ruthenium aluminide (Pm-3m, cubic), vacancy-mediated migration of Mo, on Al's site, paired with a vacancy of Al; optB86b-vdW on r²SCAN geometries (remark: not checked against measurements; the vacancy wasn't relaxed in its final electronic state); solute–vacancy binding energy (positive = attractive): -0.02 eV
titanium trialuminide (I4/mmm, tetragonal), vacancy-mediated migration of In, on Al's site, paired with a vacancy of Al; r²SCAN (remark: not checked against measurements); solute–vacancy binding energy (positive = attractive): 0.20 eV
nickel monoaluminide (Pm-3m, cubic), vacancy-mediated migration of W, on Ni's site, paired with a vacancy of Ni; optB86b-vdW on r²SCAN geometries (remark: not checked against measurements); solute–vacancy binding energy (positive = attractive): 0.11 eV